Calculated properties

[vdW-DF3-opt1] AuCa2Pd [Cmmm, no. 65]: calculated band gap = 0.0 eV
[DFT (PBEsol)] Li4NpO5 [I4/m, no. 87], neutral interstitial H, simulation box of 30 atoms: largest shift of a host atom = 0.294 Å
[HSEsol] B2Co8NiSi4 [I-42m, no. 121], neutral Ni antisite on the Co site, simulation box of 30 atoms: density of states within about 0.4 eV of the Fermi level = 0.403 states/eV per atom
[hybrid DFT (HSE06)] BiLiSr (100) [P4/nmm, no. 129], 4.8-Å-thick slab: calculated smallest direct gap = 0.818 eV
[hybrid DFT (HSE06)] AuLa2OP2 (110) [C2/m, no. 12], 4.0-Å-thick slab: electron affinity = 2.4 eV
[hybrid DFT (HSE06)] InLa3Sn3 [C2/m, no. 12] (remark: doubtful: it includes the strain energy of another functional's geometry): energy of formation = -0.8 eV per atom
[vdW-DF-cx] IrSn4 (010) [Ccce, no. 68], 17.2-Å-thick slab (remark: doubtful: it includes the strain energy of another functional's geometry): surface energy = 0.9 J/m²
[DFT (PBEsol)] RuV2 (001) [Cmcm, no. 63], 8.4-Å-thick slab: surface energy = 3.0 J/m²
[DFT (PBEsol)] CuInNi2 [I-4m2, no. 119], neutral vacancy on the Cu sublattice, simulation box of 32 atoms: density of states within about 0.4 eV of the Fermi level = 0.826 states/eV per atom
[DFT (PBEsol)] F4Tl2Zn (100) [I4/mmm, no. 139], 8.2-Å-thick slab: ionization potential = 6.3 eV
[DFT (r2SCAN)] Fr3OI [P63/mmc], (10-10) surface, 7.0 Å film: calculated band gap = 1.9 eV
[DFT (r2SCAN)] ZnTa2O6 [P42/mnm], (001) surface, 9.2 Å film: surface energy = 2.0 J/m²
[hybrid DFT (HSE06)] PSSb2Sc4 [Cmmm, no. 65]: energy of formation = -1.4 eV per atom
[PET-OMAD-S (machine-learned potential)] Pb4Sn4Se2TeS5 [Immm]: bulk modulus = 52 GPa
[GAM] ordered Cd0.25Hg0.25Zn0.5Te [Pm, no. 6]: volume = 35 Å³ per atom
[hybrid DFT (HSE06)] S2TeZn3 [Imm2, no. 44], neutral vacancy on the Zn sublattice (next to 3 S and 1 Te), simulation box of 30 atoms (remark: doubtful: the k-mesh, or the interpolation on it, may be too coarse): calculated widest gap near the Fermi level = 2.093 eV, calculated gap between filled and empty levels = 0.000 eV
[SevenNet-l3i5 (machine-learned potential)] Hg2MgS3 [Imm2, no. 44], Ga-for-Hg substitution, site fraction 1/10: substitution energy = -1.0 eV
[MS-B86bl] Ag3BiTe4 (010) [Pmn2_1, no. 31], 15.5-Å-thick slab (remark: doubtful: it includes the strain energy of another functional's geometry): surface energy = 0.1 J/m²
[r2SCAN+rVV10] AuNi (001) [P4/nmm, no. 129], 20.8-Å-thick slab (remark: doubtful): surface energy = 1.3 J/m²
[PET-OMat-S (machine-learned potential)] MgS2SeZn2 [Imm2, no. 44]: volume = 22 Å³ per atom
[hybrid DFT (HSE06)] MoReSe6Ta, As-for-Se substitution (next to 1 Mo and 2 Re) in a sheet, site fraction 1/18 (remark: doubtful): ionization potential = 5.7 eV
[DFT (PBEsol)] Br6CsMnY (11-20) [P312, no. 149], 7.0-Å-thick slab: ionization potential = 6.5 eV
[SevenNet-0 (machine-learned potential)] CdMg3Te6Zn2 [P1, no. 1], Sb-for-Te substitution (site 5 of 6), site fraction 1/24: substitution energy = 1.1 eV
[DFT (r2SCAN)] Ag5Au6Ge [Immm, no. 71]: lattice constant a = 4.139 Å, lattice constant b = 8.167 Å, lattice constant c = 12.38 Å, density = 14.23 g/cm³, mean distance to the nearest neighbour = 2.881 Å, shortest distance between two atoms = 2.874 Å